First-principles data

TlAlF4 (space group I4/mcm), neutral Tl vacancy, 24-atom cell; DFT (PBE) (remark: doubtful); total spin moment per cell 0.333 μ_B; highest spin magnetic moment among all atomic sites 0.097 μ_B
Mg2ZnO3 (space group #187), Cu atom occupying a Mg lattice site (site 2 of 3), 25% Cu doping; TPSS; total spin moment per cell 1 μ_B; highest spin magnetic moment among all atomic sites 0.623 μ_B
defect chalcopyrite cadmium aluminum selenide, neutral Al vacancy (site 1 of 2), cell size N_atoms = 35; DFT (PBEsol); total spin moment per cell 1 μ_B; highest spin magnetic moment among all atomic sites 0.195 μ_B
calcium diiodide (CaI2) (space group #58), neutral interstitial H atom, cell size N_atoms = 24; r2SCAN+rVV10; total spin moment per cell 1 μ_B; highest spin magnetic moment among all atomic sites 0.492 μ_B